First-principles data

According to r2SCAN+U, the (101) surface of NaCa3CeV3O13 in P1 has a H adsorption energy at an anion site of -1.66 eV.
According to r2SCAN+U with 0 eV on Mn, the (110) surface of MnTi2O6 in P42/mnm (on: anion, u: Mn 0) has a H adsorption energy at an anion site of -2.61 eV.
At the DFT-r2SCAN level, the (0 1 0) surface of Ba₄IrO₇ in No. 7 shows a H adsorption energy at an anion site of -1.38 eV.
At the DFT-r2SCAN level, the (0001) surface of Y2Th2UO10 in R-3m (on: anion) shows a H adsorption energy at an anion site of -0.91 eV.
According to r2SCAN+U, the (110) surface of ZnNiWO6 in P42nm (on: anion) has a H adsorption energy at an anion site of -2.63 eV.
According to r2SCAN+U, the (1 0 0) surface of Ni₇O₈ in No. 225 (on: anion) has a H adsorption energy at an anion site of -1.70 eV.
According to r2SCAN+U, the (1 1 0) surface of Sr₃V₅O₁₂ in No. 230 has a H adsorption energy at an anion site of -0.29 eV.
At the r2SCAN+U level, the (0 1 0) surface of Sr₃Ca₂V₃O₁₃ in No. 2 shows a H adsorption energy at an anion site of 0.40 eV.
At the r2SCAN+U level, the (0 1 0) surface of LuWO₄ in No. 13 shows a H adsorption energy at an anion site of -0.22 eV.
According to r2SCAN+U, the (1 0 0) surface of Rb₇Mo₃O₁₃ in No. 2 (on: anion) has a H adsorption energy at an anion site of -2.76 eV.
According to DFT-r2SCAN, the (0 1 0) surface of CuIn₄Nb₅O₂₀ in No. 2 has a H adsorption energy at an anion site of -2.30 eV.
At the DFT-r2SCAN level, the (11-20) surface of LiCa₃RuO₆ in No. 167 shows a H adsorption energy at an anion site of -0.86 eV.
According to r2SCAN+U, the (100) surface of CoTi2O2(PO4)2 in P21/c has a H adsorption energy at an anion site of -0.65 eV.
According to r2SCAN+U, the (1 1 0) surface of Ba₅Y₈Mn₄O₂₁ in No. 87 has a H adsorption energy at an anion site of 0.45 eV.
At the r2SCAN+U level, the (1 1 0) surface of GeWO₄ in No. 65 (on: anion) shows a H adsorption energy at an anion site of -0.35 eV.
According to DFT-r2SCAN, the (1 1 -1) surface of Ba₇Ir₂O₁₃ in No. 1 has a H adsorption energy at an anion site of -1.39 eV.